Computed values

[HSE06 hybrid DFT] triclinic V4O7F5 (space group P1): calculated least direct gap = 2.57 eV
[r²SCAN+U] tetragonal BaNdFe2O5 (space group P4/mmm) (remark: 4f levels left out): calculated least direct gap = 1.00 eV
[HSE06 hybrid DFT] triclinic YPSe3S (space group P-1): calculated least direct gap = 2.43 eV, calculated band gap with spin-orbit coupling = 2.34 eV
[HSE06 hybrid DFT] monoclinic Ba6Rh2AsBr3 (space group C2/m): calculated least direct gap = 1.23 eV, calculated band gap with spin-orbit coupling = 1.23 eV
[HSE06 hybrid DFT] orthorhombic Ga2GeO5 (space group Pnnm): calculated least direct gap = 4.48 eV, calculated band gap with spin-orbit coupling = 4.48 eV
[HSE06 hybrid DFT] cubic Cs2B12Cl12 (space group Fm-3): calculated least direct gap = 4.77 eV, calculated band gap with spin-orbit coupling = 4.77 eV
[HSE06 hybrid DFT] monoclinic Na2Ni(PO4)F (space group P2_1/c): calculated least direct gap = 5.77 eV
[HSE06 hybrid DFT] cubic MgB12 (space group Fm-3m): calculated least direct gap = 1.91 eV, calculated band gap with spin-orbit coupling = 1.04 eV
[r²SCAN+rVV10] rhombohedral Pb3(AsO4)Br3 (space group R3m): calculated least direct gap = 4.04 eV, calculated band gap with spin-orbit coupling = 3.25 eV
[HSE06 hybrid DFT] NiFeS4 (space group P21/c): calculated least direct gap = 2.19 eV
[HSE06 hybrid DFT] Na2SrWF8 (space group Pmmm): calculated least direct gap = 3.12 eV
[HSE06 hybrid DFT] monoclinic RbPdRu2O8 (space group C2/m): calculated least direct gap = 1.19 eV
[HSE06 hybrid DFT] La3O3Se (space group R-3): calculated least direct gap = 0.94 eV, calculated band gap with spin-orbit coupling = 0.72 eV
[HSE06 hybrid DFT] Cs2Li2CdCl6 (space group C2/m): calculated least direct gap = 5.27 eV, calculated band gap with spin-orbit coupling = 5.27 eV
[HSE06 hybrid DFT] CsRb2LaCl6 (space group R3): calculated least direct gap = 6.63 eV, calculated band gap with spin-orbit coupling = 6.45 eV
[HSE06 hybrid DFT] orthorhombic Fr2Na3Cl5 (space group Immm): calculated least direct gap = 5.56 eV, calculated band gap with spin-orbit coupling = 5.47 eV, calculated least direct gap with spin-orbit coupling = 5.47 eV
[HSE06 hybrid DFT] orthorhombic NaClO4 (space group Pnma): calculated least direct gap = 7.69 eV, calculated band gap with spin-orbit coupling = 7.69 eV
[HSE06 hybrid DFT] hexagonal Ba3Mn2ScO9 (space group P6_3/mmc): calculated least direct gap = 0.40 eV
[HSE06 hybrid DFT] CsMnP6O18 (space group P-1): calculated least direct gap = 2.18 eV
[HSE06 hybrid DFT] monoclinic KCd2MoF8 (space group P2/m): calculated least direct gap = 2.97 eV
[HSE06 hybrid DFT] Sr2(PO4)I (space group P21/c): calculated least direct gap = 5.37 eV, calculated band gap with spin-orbit coupling = 5.09 eV, calculated least direct gap with spin-orbit coupling = 5.09 eV
[HSE06 hybrid DFT] monoclinic C7H11NO4 (space group P2_1): calculated least direct gap = 6.31 eV, calculated band gap with spin-orbit coupling = 6.31 eV
[HSE06 hybrid DFT] LiNbSeS (space group P-3m1): calculated least direct gap = 1.80 eV, calculated band gap with spin-orbit coupling = 1.02 eV
[r²SCAN+rVV10] monoclinic C7H4CoO2S (space group C2/c): calculated least direct gap = 1.43 eV